Relaxed structures from a DFT study of these cases:
- an O vacancy with 2 N in place of 2 O beside it near the interface of amorphous SiO2 on amorphous InGaZnO4
- an O vacancy near the interface of amorphous SiO2 on amorphous InGaZnO4

They can include metastable forms and reference structures, such as a clean host or a free molecule. Learned potentials proposed many of the starting structures, and made any amorphous part.

A periodic cell (Ga20In20N2O147Si35Zn20, charge +2), relaxed in r2SCAN:
244
Lattice="11 0 0 0 11 0 0 0 26.3236" pbc="T T T"
O 6.915 4.521 0.002
Si 9.378 10.086 0.126
O 4.782 10.256 0.136
O 7.682 9.937 0.213
O 6.758 1.866 0.425
O 9.805 0.544 0.542
Zn 8.878 2.147 0.63
O 4.687 3.725 0.605
Zn 0.49 5.767 0.606
O 1.614 7.442 0.557
Ga 6.336 0.127 0.759
O 2.196 2.47 0.772
In 5.445 5.778 0.924
O 2.13 10.369 0.863
O 9.58 6.009 1.01
O 6.639 7.484 1.192
O 10.08 9.017 1.17
In 8.653 7.592 1.835
Ga 1 8.723 1.899
Zn 3.067 3.841 1.981
In 1.949 0.973 2.236
O 9.127 3.199 2.238
O 1.139 4.714 2.232
O 6.118 10.754 2.534
O 4.356 5.389 2.703
Zn 4.682 9.344 2.699
Ga 10.771 3.589 2.902
O 2.811 8.429 2.887
O 0.099 7.469 3.121
O 6.068 2.788 3.196
O 0.82 10.232 3.193
O 0.557 2.015 3.423
O 3.567 10.91 3.368
Zn 7.929 2.419 3.483
O 3.242 2.54 3.507
O 8.249 8.513 3.664
Ga 5.598 4.461 3.776
Zn 3.755 6.957 3.78
O 7.076 5.564 3.901
Zn 0.93 5.893 3.899
Zn 7.463 10.244 3.891
In 5.096 1.161 4.039
Ga 2.329 9.797 4.195
O 8.626 0.764 4.269
O 5.22 8.192 4.314
O 10.458 4.532 4.535
In 10.721 0.569 4.694
Zn 6.922 7.366 4.757
In 10.037 8.118 4.79
O 2.503 6.166 5.054
Ga 2.638 2.217 5.216
In 8.461 4.891 5.346
O 6.213 10.835 5.341
O 1.844 0.57 5.486
O 4.837 4.557 5.463
O 7.358 3.074 5.577
O 2.789 9.017 5.787
O 10.689 9.776 5.767
O 8.617 6.929 5.867
O 4.348 1.862 6.005
Zn 5.073 9.281 6.026
O 0.25 7.013 6.202
O 10.156 1.847 6.329
Zn 10.944 3.637 6.323
In 7.98 1.18 6.366
O 1.96 3.56 6.377
Ga 3.284 5.003 6.379
Ga 1.983 7.513 6.556
Ga 5.71 3.397 6.675
O 6.218 7.946 7.085
O 9.479 4.712 7.258
In 2.136 10.486 7.304
Ga 10.002 6.566 7.531
O 8.317 10.47 7.463
O 6.722 4.794 7.578
O 3.143 6.43 7.576
Zn 10.153 9.727 7.624
O 6.257 1.798 7.694
Ga 4.616 0.977 7.777
O 4.351 10.127 7.76
O 4.097 3.876 7.899
Ga 7.56 8.878 7.911
Zn 6.047 6.448 8.245
O 1.672 8.588 8.249
Zn 10.443 1.602 8.305
O 9.216 8.078 8.348
O 2.856 1.281 8.387
Ga 2.424 3.078 8.438
O 0.427 10.956 8.412
Ga 8.105 3.987 8.549
O 8.592 2.179 8.575
O 0.594 3.183 8.799
O 0.297 6.012 8.81
In 2.05 6.885 9.465
Ga 6.942 1.547 9.555
O 6.855 9.284 9.602
Zn 4.893 4.144 9.743
O 5.149 0.842 9.825
Ga 10.801 4.513 9.838
O 6.701 3.416 9.933
O 8.97 4.976 9.896
In 4.862 9.77 9.918
Zn 0.971 9.738 9.976
O 6.391 6.52 10.236
O 3.135 3.23 10.288
N 3.734 5.852 10.359
O 2.911 10.173 10.726
O 10.301 10.459 10.692
In 3.082 1.252 10.858
In 8.474 9.566 10.882
O 7.869 0.879 11.067
Ga 7.981 6.021 11.08
O 1.365 8.123 11.116
O 0.775 5.132 11.3
O 9.936 2.871 11.365
Ga 4.99 6.759 11.469
Ga 10.448 1.072 11.628
Zn 2.756 4.624 11.6
O 9.025 7.441 11.585
In 7.867 3.01 11.818
O 1.22 1.53 11.867
O 4.805 8.589 11.883
O 5.767 2.606 12.329
In 0.115 6.991 12.349
O 7.418 4.964 12.477
In 2.663 9.034 12.707
O 7.548 9.487 12.741
Zn 0.106 3.917 12.768
O 3.592 1.165 12.923
N 4.322 5.627 12.871
O 9.875 0.164 13.223
Zn 7.85 0.404 13.233
Si 5.082 1.591 13.441
O 2.155 4.339 13.443
O 5.911 0.193 13.529
O 2.06 7.064 13.501
Zn 8.479 7.958 13.549
Ga 5.76 9.305 13.486
O 10.247 5.55 13.599
O 10.368 8.519 13.614
In 5.813 4.247 13.827
O 1.303 10.325 13.757
O 8.204 2.24 13.854
Si 2.886 5.732 13.944
In 1.737 1.525 13.953
Si 10.722 10.026 14.055
O 10.863 2.62 14.154
O 6.526 7.789 14.309
O 4.038 9.303 14.401
O 5.05 2.531 14.732
Si 9.415 2.597 14.904
Si 9.718 5.514 15.133
O 8.573 6.702 15.268
O 9.047 4.088 15.436
O 6.253 5.349 15.423
O 3.375 5.698 15.467
Si 6.918 6.776 15.536
O 10.261 10.166 15.596
O 2.174 1.999 15.837
Si 4.016 9.717 16.018
O 10.944 5.755 16.137
O 9.533 1.617 16.171
O 5.339 10.614 16.21
O 2.699 10.524 16.456
O 7.823 10.73 16.536
Si 9.399 0.071 16.628
O 4.364 3.768 17.018
Si 3.54 5.133 17.008
O 6.6 7.399 16.98
O 4.181 8.438 16.97
Si 2.455 1.033 17.079
Si 6.436 0.207 17.236
O 6.266 1.814 17.337
O 2.028 4.944 17.562
Si 0.513 5.52 17.632
Si 5.21 7.523 17.827
Si 4.932 2.558 17.91
O 4.398 6.137 17.945
O 3.758 1.442 17.962
O 1.216 1.038 18.104
O 9.929 10.796 18.115
O 0.537 6.989 18.304
O 10.554 4.531 18.483
O 6.32 10.603 18.732
Si 10.919 0.732 18.998
O 10.049 2.063 19.302
O 5.681 8.122 19.257
O 5.327 3.121 19.38
O 2.573 8.065 19.638
Si 10.333 3.571 19.775
Si 1.113 7.364 19.755
Si 5.791 9.628 19.9
O 0.363 0.014 20.363
O 3.13 4.06 20.427
O 4.271 9.951 20.361
O 0.119 8.394 20.503
O 1.28 6.015 20.618
O 0.67 3.492 20.67
Si 4.71 3.87 20.659
O 9.13 4.123 20.735
O 5.298 5.371 20.868
Si 3.295 8.79 20.906
Si 1.769 4.564 21.11
O 6.671 9.758 21.245
Si 0.587 9.731 21.306
O 4.062 7.641 21.772
O 2.134 9.523 21.757
O 4.979 3.019 22.007
Si 5.033 6.39 22.097
Si 8.842 3.951 22.318
O 6.496 6.941 22.478
O 7.553 3.02 22.566
O 1.935 4.66 22.711
O 10.759 9.91 22.657
Si 6.698 10.349 22.779
O 6.035 0.825 22.854
O 8.917 8.037 22.896
Si 6.106 2.421 22.994
O 10.183 3.399 23.036
O 8.565 5.391 23.094
O 8.27 10.588 23.125
O 4.388 5.527 23.342
Si 7.876 6.874 23.27
Si 9.42 9.504 23.414
Si 2.941 5.016 23.909
O 6.026 9.366 23.855
O 5.778 2.858 24.531
Si 10.604 3.397 24.605
O 2.379 6.305 24.74
O 2.993 3.661 24.825
O 0.766 2.304 24.863
O 7.606 6.925 24.885
O 9.754 9.493 24.992
O 2.869 9.049 25.109
O 3.022 0.879 25.189
O 10.944 4.884 25.213
O 9.165 3.133 25.354
Si 2.277 2.331 25.466
In 8.746 5.238 25.633
In 6.193 8.443 25.642
Si 2.789 7.528 25.717
Si 3.185 10.427 25.94
Si 5.98 3.181 26.099
O 4.346 7.235 26.183

A periodic cell (Ga20In20N2O147Si35Zn20, charge +2), relaxed in r2SCAN:
244
Lattice="11 0 0 0 11 0 0 0 26.3236" pbc="T T T"
Si 9.31 10.103 0.098
O 7.618 9.973 0.189
O 4.701 10.278 0.189
O 6.705 1.887 0.408
O 9.745 0.565 0.506
Zn 0.463 5.784 0.533
O 1.554 7.47 0.536
Zn 8.812 2.16 0.6
O 4.642 3.752 0.58
O 2.15 2.506 0.745
Ga 6.27 0.154 0.758
In 5.412 5.794 0.92
O 2.034 10.405 0.856
O 9.56 6.018 0.994
O 6.636 7.478 1.163
O 10.01 9.049 1.153
In 8.638 7.578 1.873
Ga 0.917 8.772 1.861
Zn 3.028 3.868 1.97
In 1.905 1.027 2.221
O 9.045 3.25 2.174
O 1.078 4.745 2.166
O 6.075 10.807 2.541
O 4.316 5.411 2.685
Zn 4.635 9.399 2.668
Ga 10.694 3.642 2.834
O 2.741 8.474 2.824
O 10.964 7.551 3.102
O 5.997 2.837 3.199
O 0.724 10.254 3.209
O 0.448 2.048 3.336
O 3.524 10.945 3.362
O 3.157 2.532 3.465
Zn 7.86 2.539 3.475
O 8.142 8.553 3.647
Zn 3.697 7.002 3.713
Ga 5.566 4.518 3.791
Zn 0.826 5.957 3.784
O 7.023 5.648 3.902
Zn 7.458 10.318 3.862
In 5.056 1.202 4.076
Ga 2.277 9.825 4.134
O 8.546 0.895 4.241
O 5.14 8.249 4.297
O 10.35 4.616 4.443
In 10.64 0.628 4.647
Zn 6.837 7.425 4.841
In 9.925 8.238 4.791
O 2.398 6.191 4.907
Ga 2.56 2.202 5.189
In 8.4 4.976 5.375
O 6.259 10.887 5.355
O 1.697 0.578 5.469
O 4.799 4.586 5.456
O 7.319 3.182 5.603
O 2.621 9.057 5.728
O 10.065 9.993 5.815
O 8.552 6.996 5.877
O 4.216 1.786 5.994
Zn 5.08 9.31 6.011
O 0.143 7.143 6.143
O 1.851 3.6 6.178
Zn 10.907 3.765 6.193
O 10.133 1.961 6.258
Ga 3.158 4.979 6.253
In 7.931 1.227 6.356
Ga 1.898 7.515 6.389
Ga 5.678 3.561 6.8
O 6.165 7.944 7.074
O 9.502 4.814 7.275
In 2.11 10.553 7.294
O 2.943 6.416 7.402
Ga 9.961 6.692 7.522
O 6.205 1.901 7.649
O 4.252 10.132 7.615
O 6.662 4.908 7.739
Ga 4.648 0.939 7.776
O 4.006 4.025 7.802
Zn 9.978 9.955 7.752
O 7.935 10.698 7.946
Ga 7.443 8.844 8.029
Zn 10.574 1.818 8.202
O 1.552 8.726 8.211
O 9.191 8.225 8.303
O 0.38 0.105 8.402
O 8.693 2.224 8.4
Zn 5.497 6.428 8.386
O 2.917 1.335 8.504
Ga 2.602 3.164 8.581
Ga 8.094 4.012 8.583
O 0.767 3.315 8.831
O 0.295 6.229 8.826
Ga 7.153 1.186 9.344
In 2.169 7.042 9.329
O 5.276 0.536 9.7
Ga 10.886 4.684 9.737
N 4.233 7.258 9.723
O 6.834 8.85 9.785
In 4.756 9.402 9.803
O 6.988 3.076 9.939
O 9.037 4.923 9.947
Zn 1.011 9.677 9.955
O 3.467 3.272 10.374
Zn 5.364 3.818 10.57
O 6.218 5.747 10.591
O 2.902 10.106 10.739
O 10.362 10.293 10.701
In 3.254 1.143 10.798
In 8.459 9.45 10.945
O 7.961 0.626 10.972
O 1.402 8.056 11.121
Ga 7.985 5.795 11.242
O 0.856 5.057 11.277
O 10.002 2.66 11.4
Ga 4.84 6.749 11.457
Ga 10.596 0.914 11.606
Zn 2.693 4.332 11.744
O 8.952 7.299 11.672
O 1.356 1.478 11.807
In 7.975 2.695 11.839
O 4.835 8.55 12.105
O 5.799 2.524 12.202
In 0.192 6.91 12.356
O 7.624 4.643 12.632
Zn 0.066 3.821 12.717
N 4.225 5.469 12.729
In 2.735 8.972 12.739
O 3.678 1.12 12.9
O 7.631 9.425 12.892
O 9.961 0.053 13.211
Si 5.162 1.558 13.404
Zn 7.968 0.22 13.489
O 2.097 7.002 13.522
O 5.993 0.168 13.574
O 2.078 4.257 13.593
O 10.28 5.466 13.573
Zn 8.538 7.853 13.619
O 10.439 8.428 13.628
Ga 5.781 9.242 13.592
In 5.825 4.359 13.793
O 1.369 10.274 13.788
In 1.819 1.502 13.921
O 8.265 2.055 13.939
Si 2.92 5.645 13.931
O 10.917 2.513 14.14
Si 10.799 9.931 14.077
O 6.589 7.731 14.416
O 4.063 9.293 14.509
O 5.161 2.579 14.626
Si 9.499 2.499 14.935
Si 9.785 5.423 15.119
O 8.652 6.617 15.303
O 9.126 3.993 15.433
O 3.478 5.667 15.447
O 6.352 5.272 15.491
Si 7 6.699 15.621
O 10.267 10.076 15.6
O 2.293 1.892 15.819
O 0.023 5.679 16.101
Si 4.058 9.68 16.111
O 9.653 1.546 16.218
O 5.358 10.624 16.263
O 7.861 10.726 16.543
O 2.727 10.437 16.605
Si 9.453 0.003 16.653
O 4.391 3.716 16.997
Si 3.603 5.107 16.985
O 4.296 8.404 17.045
Si 2.5 0.981 17.119
O 6.711 7.324 17.073
Si 6.477 0.19 17.274
O 6.302 1.795 17.388
O 2.092 4.944 17.561
Si 0.568 5.488 17.609
Si 4.957 2.542 17.932
Si 5.301 7.456 17.885
O 3.786 1.422 18.011
O 4.475 6.075 17.956
O 1.224 1.068 18.097
O 9.982 10.732 18.14
O 0.537 6.966 18.269
O 10.603 4.495 18.454
O 6.379 10.548 18.753
Si 10.941 0.726 19
O 10.047 2.043 19.291
O 5.74 8.063 19.324
O 5.33 3.134 19.394
O 2.561 8.041 19.619
Si 1.091 7.361 19.724
Si 10.343 3.556 19.752
Si 5.811 9.589 19.919
O 4.274 9.916 20.323
O 0.401 0.035 20.372
O 3.118 4.106 20.413
O 0.108 8.414 20.46
O 1.222 6.017 20.603
O 0.667 3.48 20.669
Si 4.692 3.885 20.66
O 9.124 4.119 20.687
O 5.31 5.368 20.888
Si 3.284 8.771 20.881
Si 1.746 4.579 21.097
Si 0.587 9.73 21.292
O 6.654 9.756 21.279
O 2.131 9.507 21.741
O 4.032 7.627 21.764
O 4.921 3.019 22.006
Si 5.019 6.396 22.101
Si 8.809 3.964 22.267
O 7.507 3.05 22.515
O 6.465 6.982 22.485
O 10.748 9.907 22.64
O 1.915 4.692 22.697
Si 6.68 10.371 22.797
O 6.018 0.845 22.855
O 8.897 8.056 22.866
Si 6.074 2.442 22.976
O 10.135 3.396 23.001
O 8.541 5.409 23.028
O 8.256 10.611 23.125
Si 7.864 6.886 23.24
O 4.372 5.54 23.351
Si 9.402 9.517 23.394
Si 2.919 5.032 23.901
O 5.998 9.408 23.885
O 5.757 2.891 24.511
Si 10.558 3.408 24.566
O 2.355 6.312 24.748
O 0.726 2.325 24.834
O 2.961 3.669 24.799
O 7.604 6.931 24.858
O 9.714 9.498 24.977
O 2.822 9.071 25.115
O 2.974 0.892 25.185
O 10.89 4.905 25.158
O 9.126 3.148 25.329
Si 2.234 2.35 25.446
In 8.707 5.251 25.626
In 6.184 8.44 25.638
Si 2.753 7.549 25.719
Si 3.12 10.448 25.952
Si 5.936 3.206 26.082
O 4.309 7.264 26.192
O 6.88 4.537 26.32

A periodic cell (Ga20In20N2O147Si35Zn20, charge +3, net moment 1 μB), relaxed in r2SCAN:
244
Lattice="11 0 0 0 11 0 0 0 26.3236" pbc="T T T"
Si 9.297 10.086 0.091
O 4.723 10.265 0.133
O 7.615 9.973 0.186
O 6.728 1.879 0.413
O 9.748 0.555 0.489
Zn 0.467 5.782 0.508
O 1.552 7.469 0.53
Zn 8.815 2.15 0.592
O 4.665 3.744 0.574
Ga 6.263 0.149 0.748
O 2.177 2.497 0.728
O 2.061 10.398 0.841
In 5.424 5.786 0.891
O 9.555 6.003 0.959
O 6.635 7.471 1.145
O 10.001 9.056 1.162
In 8.631 7.562 1.853
Ga 0.927 8.762 1.861
Zn 3.039 3.856 1.952
O 1.063 4.724 2.13
In 1.915 1.016 2.199
O 9.033 3.222 2.166
O 6.057 10.791 2.527
O 4.319 5.401 2.659
Zn 4.629 9.386 2.693
Ga 10.691 3.625 2.819
O 2.732 8.467 2.837
O 10.952 7.539 3.084
O 5.978 2.827 3.178
O 0.722 10.247 3.186
O 0.434 2.025 3.297
O 3.519 10.934 3.365
O 3.137 2.52 3.451
Zn 7.837 2.545 3.482
O 8.127 8.538 3.624
Zn 0.793 5.929 3.734
Zn 3.7 6.98 3.672
Ga 5.555 4.507 3.779
Zn 7.454 10.308 3.834
O 7.02 5.622 3.902
In 5.048 1.194 4.065
Ga 2.262 9.834 4.144
O 8.54 0.891 4.205
O 5.124 8.229 4.316
O 10.33 4.594 4.42
In 10.631 0.616 4.62
O 2.39 6.123 4.844
Zn 6.834 7.405 4.816
In 9.906 8.228 4.77
Ga 2.54 2.187 5.175
O 6.259 10.876 5.329
O 4.782 4.56 5.443
In 8.379 4.957 5.404
O 1.688 0.555 5.458
O 7.308 3.15 5.575
O 2.536 9.038 5.737
O 10.025 9.991 5.785
O 8.545 6.983 5.865
O 4.202 1.787 5.976
Zn 5.119 9.293 6.027
O 0.137 7.16 6.125
O 1.828 3.582 6.164
Zn 10.887 3.746 6.173
Ga 1.914 7.413 6.223
In 7.928 1.203 6.331
O 10.148 1.926 6.254
Ga 3.151 4.934 6.259
Ga 5.647 3.515 6.778
O 6.16 7.925 7.107
O 9.525 4.804 7.267
O 2.953 6.433 7.346
In 2.067 10.533 7.297
Ga 9.953 6.687 7.494
O 6.166 1.853 7.616
O 4.224 10.105 7.582
Ga 4.596 0.91 7.749
O 6.63 4.869 7.711
Zn 9.917 9.947 7.713
O 3.974 4 7.802
O 7.891 10.665 7.916
Ga 7.434 8.803 8.089
Zn 10.522 1.829 8.224
O 9.196 8.21 8.291
O 1.537 8.805 8.343
O 0.297 0.091 8.419
O 8.634 2.207 8.355
Zn 5.464 6.4 8.356
O 2.871 1.304 8.484
Ga 2.583 3.133 8.605
Ga 7.994 3.957 8.628
O 0.327 6.241 8.785
O 0.742 3.299 8.875
Ga 7.118 1.135 9.254
In 2.196 7.061 9.291
Ga 10.807 4.723 9.639
O 5.211 0.501 9.681
N 4.239 7.206 9.732
O 6.834 8.821 9.841
In 4.734 9.361 9.814
O 6.89 3.007 9.94
O 8.976 4.933 9.886
Zn 0.916 9.659 9.972
O 3.39 3.263 10.407
Zn 5.29 3.809 10.605
O 6.245 5.66 10.675
In 3.347 1.111 10.822
O 2.883 10.108 10.795
O 10.371 10.311 10.832
O 7.839 0.512 10.862
O 1.372 8.055 11.108
In 8.412 9.461 11.086
O 9.825 2.533 11.349
O 0.528 4.973 11.335
Ga 7.999 5.719 11.289
Ga 4.917 6.742 11.448
Ga 10.629 0.928 11.731
Zn 1.95 3.686 11.67
O 8.921 7.263 11.73
O 1.369 1.69 11.803
In 7.811 2.419 11.834
O 4.867 8.539 12.091
O 5.709 2.525 12.251
In 0.227 6.9 12.387
Zn 10.314 3.925 12.631
O 7.86 4.446 12.636
In 2.751 8.996 12.745
O 3.621 1.117 12.969
N 4.577 5.587 12.986
O 7.697 9.448 13.078
O 9.969 0.117 13.323
O 2.211 6.899 13.389
Si 5.115 1.529 13.468
O 2.427 4.147 13.466
O 5.967 0.149 13.551
O 10.51 8.46 13.631
Ga 5.81 9.199 13.595
O 10.269 5.566 13.682
Zn 8.602 7.826 13.675
O 1.403 10.354 13.751
In 6.103 4.204 13.94
Si 3.053 5.585 13.906
Zn 7.928 0.162 13.998
In 1.816 1.697 13.978
O 8.23 2.068 14.052
O 10.867 2.678 14.061
Si 10.854 9.967 14.095
O 6.533 7.601 14.355
O 4.081 9.248 14.508
O 5.195 2.511 14.715
Si 9.512 2.555 14.968
Si 9.788 5.483 15.229
O 8.652 6.677 15.395
O 9.133 4.039 15.509
O 3.425 5.662 15.474
O 6.436 5.225 15.618
Si 6.98 6.703 15.643
O 10.35 10.069 15.644
O 2.154 1.996 15.919
Si 4.062 9.697 16.093
O 9.798 1.574 16.21
O 0.048 5.738 16.166
O 5.407 10.591 16.23
O 7.909 10.835 16.382
O 2.747 10.523 16.505
Si 9.525 0.04 16.643
O 4.398 3.729 17.018
Si 3.594 5.111 17.007
O 6.646 7.428 17.033
Si 2.475 1.008 17.144
O 4.225 8.467 17.102
Si 6.516 0.197 17.225
O 6.308 1.789 17.383
O 2.099 4.938 17.618
Si 0.595 5.529 17.668
Si 4.966 2.545 17.937
O 4.467 6.104 17.948
Si 5.259 7.501 17.888
O 3.788 1.429 18.002
O 1.236 0.973 18.171
O 9.917 10.77 18.166
O 0.599 7.013 18.309
O 10.591 4.56 18.491
O 6.498 10.505 18.683
Si 10.907 0.733 19.043
O 10.053 2.086 19.277
O 5.745 8.07 19.327
O 5.356 3.124 19.4
O 2.628 8.107 19.632
Si 10.33 3.593 19.765
Si 1.177 7.393 19.757
Si 5.886 9.603 19.885
O 4.362 9.983 20.304
O 0.297 0.053 20.438
O 3.109 4.002 20.407
O 0.188 8.418 20.519
O 1.347 6.033 20.602
O 0.643 3.517 20.691
Si 4.69 3.871 20.656
O 9.105 4.14 20.701
O 5.23 5.389 20.86
Si 3.353 8.858 20.879
Si 1.775 4.566 21.096
O 6.742 9.767 21.237
Si 0.629 9.756 21.332
O 2.201 9.63 21.712
O 4.076 7.707 21.782
O 4.949 3.032 22.015
Si 5.017 6.427 22.08
Si 8.816 3.967 22.28
O 6.499 6.949 22.422
O 7.524 3.05 22.541
O 1.942 4.676 22.697
O 10.829 9.864 22.712
O 6.057 0.833 22.825
Si 6.743 10.37 22.761
O 8.919 8.047 22.853
Si 6.091 2.428 22.974
O 10.144 3.384 22.998
O 8.56 5.404 23.075
O 8.319 10.615 23.099
Si 7.868 6.893 23.225
O 4.382 5.583 23.348
Si 9.438 9.499 23.394
O 6.069 9.386 23.837
Si 2.942 5.035 23.895
O 5.763 2.849 24.514
Si 10.59 3.395 24.552
O 0.762 2.325 24.817
O 2.998 3.671 24.794
O 2.349 6.296 24.755
O 7.585 6.945 24.839
O 9.701 9.463 24.986
O 10.897 4.906 25.132
O 2.822 9.061 25.095
O 2.995 0.886 25.162
O 9.172 3.138 25.348
Si 2.27 2.348 25.428
In 8.706 5.258 25.568
In 6.17 8.449 25.619
Si 2.753 7.544 25.709
Si 3.133 10.44 25.924
Si 5.954 3.192 26.074
O 4.309 7.263 26.184
O 6.9 4.524 26.292

A periodic cell (Ga20In20N2O147Si35Zn20, charge +3, net moment 1 μB), relaxed in r2SCAN:
244
Lattice="11 0 0 0 11 0 0 0 26.3236" pbc="T T T"
Si 9.373 10.071 0.08
O 7.684 9.921 0.177
O 4.758 10.215 0.208
O 6.766 1.84 0.402
O 9.789 0.53 0.539
O 1.605 7.412 0.539
Zn 8.855 2.129 0.632
O 4.707 3.695 0.601
Zn 0.498 5.74 0.58
Ga 6.337 0.103 0.755
O 2.21 2.441 0.774
In 5.462 5.743 0.918
O 2.091 10.342 0.857
O 9.584 5.969 0.991
O 10.081 9.012 1.126
O 6.649 7.457 1.183
In 8.672 7.57 1.806
Ga 0.997 8.716 1.859
Zn 3.064 3.818 1.977
In 1.955 0.952 2.242
O 9.097 3.158 2.24
O 1.118 4.681 2.2
O 6.141 10.746 2.538
Zn 4.698 9.331 2.635
O 4.349 5.351 2.683
O 2.831 8.406 2.817
Ga 10.762 3.556 2.873
O 0.067 7.472 3.083
O 6.056 2.748 3.219
O 0.821 10.199 3.203
O 0.515 1.968 3.376
O 3.575 10.89 3.36
Zn 7.913 2.386 3.513
O 3.222 2.525 3.526
O 8.238 8.502 3.622
Zn 3.756 6.939 3.733
Ga 5.575 4.427 3.771
Zn 0.889 5.883 3.85
O 7.065 5.515 3.853
Zn 7.472 10.231 3.9
In 5.098 1.121 4.068
Ga 2.353 9.73 4.136
O 8.627 0.755 4.307
O 5.216 8.177 4.288
O 10.443 4.487 4.505
In 10.732 0.547 4.704
Zn 6.91 7.329 4.687
In 10 8.115 4.769
O 2.48 6.141 4.963
Ga 2.658 2.212 5.247
In 8.455 4.857 5.304
O 6.234 10.807 5.364
O 1.828 0.588 5.51
O 4.844 4.56 5.473
O 7.356 3.048 5.614
O 2.754 8.982 5.736
O 8.562 6.89 5.815
O 10.572 9.778 5.788
O 4.364 1.863 6.037
Zn 5.069 9.237 6.016
O 0.189 6.917 6.099
O 10.178 1.84 6.345
Zn 10.951 3.639 6.29
Ga 3.259 5.026 6.325
In 7.989 1.136 6.413
O 1.97 3.558 6.394
Ga 1.901 7.488 6.455
Ga 5.707 3.385 6.689
O 6.19 7.945 7.136
O 9.461 4.676 7.236
In 2.118 10.48 7.285
O 2.992 6.401 7.518
Ga 9.962 6.535 7.479
O 8.29 10.49 7.641
O 6.257 1.785 7.742
O 6.683 4.73 7.705
Zn 10.186 9.686 7.688
O 4.27 10.121 7.681
Ga 4.631 0.933 7.814
O 4.12 3.947 7.929
Ga 7.549 8.851 7.983
O 1.395 8.627 8.053
Zn 10.488 1.646 8.314
Zn 5.953 6.442 8.261
O 9.206 8.031 8.301
Ga 2.467 3.139 8.44
O 0.438 0.005 8.465
O 2.888 1.329 8.454
O 8.631 2.137 8.586
Ga 8.142 3.94 8.564
O 0.249 6.015 8.784
O 0.651 3.204 8.873
In 1.902 7.061 9.369
Ga 6.99 1.415 9.568
Zn 5.113 4.006 9.685
O 6.832 9.09 9.701
O 5.18 0.661 9.819
In 4.738 9.524 9.835
Ga 10.815 4.547 9.867
O 8.96 4.967 9.911
N 3.865 7.505 9.94
O 6.809 3.251 10.042
Zn 0.941 9.855 10.062
O 3.321 3.335 10.3
O 6.139 6.096 10.264
O 10.232 10.508 10.684
In 3.153 1.25 10.796
O 2.834 10.194 10.75
In 8.396 9.586 10.981
O 7.844 0.821 11.145
Ga 7.878 5.977 11.059
O 1.226 8.2 11.118
O 0.831 5.169 11.292
O 9.97 2.883 11.421
Ga 4.801 6.839 11.454
Ga 10.487 1.093 11.645
O 8.868 7.429 11.603
Zn 2.711 4.424 11.716
O 1.275 1.558 11.833
In 7.924 2.964 11.902
O 4.813 8.655 12.092
In 0.097 6.992 12.362
O 5.79 2.623 12.487
O 7.468 4.927 12.508
N 4.16 5.58 12.69
In 2.678 9.046 12.74
Zn 0.129 3.948 12.841
O 3.617 1.124 12.901
O 7.544 9.519 12.902
O 9.892 0.158 13.216
Zn 7.878 0.368 13.404
Si 5.057 1.541 13.49
O 2.033 7.089 13.503
O 2.047 4.342 13.579
O 10.216 5.556 13.6
Zn 8.438 7.904 13.589
O 10.323 8.515 13.599
Ga 5.728 9.29 13.639
O 5.923 0.215 13.743
In 5.74 4.527 13.698
O 1.29 10.319 13.776
In 1.732 1.506 13.934
O 8.23 2.195 13.919
Si 2.869 5.738 13.913
Si 10.71 10.005 14.063
O 10.882 2.574 14.192
O 6.518 7.738 14.386
O 3.995 9.318 14.525
O 4.99 2.708 14.631
Si 9.445 2.575 14.961
Si 9.737 5.51 15.155
O 8.598 6.695 15.322
O 6.343 5.271 15.444
O 3.465 5.712 15.418
O 9.093 4.072 15.464
Si 6.943 6.721 15.609
O 10.222 10.147 15.593
O 2.434 1.89 15.757
O 10.981 5.751 16.129
Si 3.981 9.668 16.143
O 9.535 1.594 16.224
O 5.301 10.576 16.327
O 2.668 10.451 16.642
O 7.813 10.709 16.577
Si 9.393 0.043 16.661
O 4.389 3.715 16.943
Si 3.577 5.103 16.947
O 6.617 7.344 17.047
O 4.18 8.368 17.05
Si 2.488 1.018 17.106
Si 6.434 0.173 17.306
O 6.251 1.782 17.355
O 2.065 4.896 17.498
Si 0.562 5.489 17.617
Si 4.933 2.558 17.925
Si 5.221 7.454 17.887
O 1.157 1.176 17.995
O 3.745 1.458 18.038
O 4.431 6.05 17.953
O 9.96 10.771 18.133
O 0.602 6.95 18.303
O 10.599 4.501 18.469
O 6.349 10.576 18.803
Si 10.945 0.758 18.97
O 10.038 2.049 19.33
O 5.686 8.073 19.311
O 5.337 3.181 19.361
O 2.603 8.01 19.687
Si 10.353 3.563 19.773
Si 1.124 7.346 19.768
Si 5.796 9.582 19.946
O 0.501 0.029 20.288
O 3.137 4.119 20.412
O 4.276 9.92 20.397
O 0.128 8.416 20.456
O 0.69 3.472 20.67
Si 4.713 3.907 20.651
O 9.154 4.136 20.73
O 1.226 6.012 20.67
O 5.323 5.391 20.891
Si 3.298 8.762 20.952
Si 1.767 4.564 21.118
Si 0.606 9.749 21.26
O 6.671 9.701 21.294
O 4.065 7.633 21.842
O 2.123 9.495 21.785
O 4.968 3.025 21.984
Si 5.049 6.387 22.135
Si 8.846 3.944 22.304
O 7.545 3.03 22.547
O 6.507 6.947 22.523
O 10.709 9.982 22.561
O 1.955 4.62 22.72
O 6.02 0.825 22.813
Si 6.669 10.343 22.802
O 8.943 8.042 22.878
Si 6.097 2.418 22.963
O 10.173 3.361 23.03
O 8.587 5.383 23.102
O 8.234 10.583 23.171
Si 7.91 6.877 23.269
O 4.412 5.499 23.367
Si 9.423 9.525 23.376
Si 2.961 4.98 23.914
O 5.968 9.399 23.898
O 5.777 2.833 24.509
Si 10.623 3.354 24.586
O 2.383 6.263 24.746
O 3.012 3.627 24.833
O 0.788 2.272 24.856
O 7.659 6.941 24.889
O 9.803 9.522 24.95
O 2.878 9.016 25.117
O 3.039 0.843 25.203
O 10.944 4.855 25.184
O 9.2 3.1 25.373
Si 2.297 2.298 25.468
In 8.752 5.217 25.598
In 6.19 8.407 25.634
Si 2.795 7.492 25.714
Si 3.177 10.391 25.955
Si 5.985 3.156 26.073
O 4.352 7.199 26.184
O 6.927 4.495 26.29
